{"compound": "gas-phase reaction PMe2(OH) → PMe2 + OH", "method": "PBE0-D3(BJ)", "P-O bond distance to the departing ligand in the reactant complex [angstrom]": 1.664, "summed Wiberg-Mayer bond order to the departing ligand": 0.83, "relaxed force constant of the breaking bond [N/m]": 399, "Q_Bader(L), L = leaving ligand, reactant geometry [e]": -0.76, "electronic dissociation energy to frozen fragments [kJ mol⁻¹]": 404}
{"compound": "the gas-phase reaction PCl2(OH) → PCl2 + OH", "method": "PBE0-D3(BJ)", "P-O bond distance to the departing ligand in the reactant complex [angstrom]": 1.604, "summed Wiberg-Mayer bond order to the departing ligand": 0.91, "relaxed force constant of the breaking bond [N/m]": 480, "Q_Bader(L), L = leaving ligand, reactant geometry [e]": -0.75, "electronic dissociation energy to frozen fragments [kJ mol⁻¹]": 406}